Simulation summary

Crystal; Space group; System; Method; Transverse wave speed c_T in a polycrystalline solid [km/s]; Θ_D (elastic) [K]
ordered AlAs0.5Sb0.5; No. 115; +2% biaxial strain in the (001) plane; DFT-PBEsol; 2.894; 321.5